DFT results

| Crystal | Symmetry | System | Functional | Remark | Result | observed |
|---|---|---|---|---|---|---|
| GaB<sub>2</sub>N<sub>2</sub>P | I-4m2, no. 119 | - | HSE06@PBE | - | theoretical smallest direct gap 1.885 eV | - |
| Mg<sub>2</sub>Cu<sub>4</sub>SiGeS<sub>8</sub> | Pm, no. 6 | - | HSE06 | - | theoretical band gap 2.48 eV | - |
| BeO | P42/mnm | -1.2% biaxial strain in the (001) plane | HSE06 | - | theoretical band gap 9.25 eV | unstrained BeO (P63mc): band gap = 10.6 eV |
| MgCo | P4/mmm | - | r2SCAN | - | theoretical band gap 0.00 eV | - |
| MnSe<sub>2</sub> | P6<sub>3</sub>/mmc, no. 194 | - | rVV10 | not the ground state; doubtful: it relaxed to a cell whose proportions differ from the given one's by over 8% | density of states within about 0.2 eV of the Fermi level 0.741 states/eV per atom; spin polarisation near the Fermi level 43.84 %; largest spin moment on one atom 1.413 μB | MnSe2 (cubic, Pa-3): ordered moment = 5 μB (for Mn, 4.2 K) |
| MgHg4Se5 | R3m | - | PET-MAD-S 1.6 (machine-learned potential) | without LO-TO splitting | highest zone-center phonon 293 cm⁻¹ | - |
| AsSb<sub>3</sub>Se<sub>3</sub>Te<sub>3</sub> | Pm, no. 6 | - | BEEF-vdW | - | volume 31.9 Å³ per atom | - |
| Cu<sub>3</sub>Cs<sub>3</sub>As<sub>2</sub> | R-3m, no. 166 | - | r2SCAN | - | volume 30.5 Å³ per atom | - |
| MoZrN<sub>2</sub> | Pmmn, no. 59 | keeping the ZrTiN<sub>2</sub> lattice | LDA | - | density of states within about 0.2 eV of the Fermi level 0.585 states/eV per atom | - |
| MgNbVO2F8 | Cm | - | GW (G0W0 from r2SCAN) | - | theoretical band gap 6.81 eV | - |
| CuAl<sub>2</sub>Mo | Pmmm, no. 47 | - | PET-OMat-S (machine-learned potential) | without LO-TO splitting | highest zone-center phonon 307 cm⁻¹ | - |
| Cu3Sn | P63/mmc | +2% biaxial strain in the (0001) plane | r2SCAN | - | lattice constant a 5.647 Å; lattice constant c 4.166 Å; density 8.929 g/cm³; mean distance to the nearest neighbour 2.606 Å; shortest distance from Cu to its first shell of neighbours 2.565 Å; longest distance from Cu to its first shell of neighbours 3.054 Å | unstrained Cu3Sn (phase not stated): density = 8.9 g/cm³ (298 K) |
| NaLiO | P4/nmm, no. 129 | - | r2SCAN | - | formation energy -1.42 eV per atom | - |
| MgZnSSe | R3m | - | LDA | - | theoretical band gap 1.49 eV | - |
| AlN | Fm-3m, no. 225 | (001)-plane biaxial strain: -2.4% | r2SCAN+D3(BJ)-ATM | - | energy relative to the unstrained cell 17.00 meV/atom; mean in-plane stress, positive in tension -14.65 GPa | - |
| SnAlTi<sub>4</sub>C<sub>2</sub> | P-6m2, no. 187 | - | PBEsol | - | density of states within about 0.2 eV of the Fermi level 0.353 states/eV per atom | - |
| Rb2InGaH4 | Amm2 | - | r2SCAN | - | electron effective mass 0.13 electron masses | - |
| CsRbLi4BiSb | No. 25 | at 4 GPa | PET-OMat-S (machine-learned potential) | - | lowest optical phonon at the zone centre (negative if imaginary) 45.78 cm⁻¹ | - |
| Zn<sub>2</sub>CdMgTe<sub>3</sub>S | Cm, no. 8 | - | PET-OMAD-S (machine-learned potential) | - | transverse speed of sound in a polycrystal 1.879 km/s; elastic Debye temperature 206.2 K | - |
| RuIr3 | Cmmm | - | r2SCAN | - | phonon-limited resistivity at 300 K 5.9 μΩ cm | - |
| Ga<sub>3</sub>InP<sub>2</sub>Sb<sub>2</sub> | Pm, no. 6 | under uniaxial strain of -4.5% in the [100] direction, other dimensions fixed | r2SCAN | without LO-TO splitting | highest zone-center phonon 364 cm⁻¹ | - |
| ZrS | P4/nmm, no. 129 | - | TM | - | density of states within about 0.2 eV of the Fermi level 0.675 states/eV per atom | - |
| Ti3AgGa2 | P4/mmm | - | HSE06 | - | theoretical band gap 0.00 eV | - |
| Rb2Li2SSe | P4mm | - | PET-OMat-S (machine-learned potential) | - | volume 25.7 Å³ per atom | - |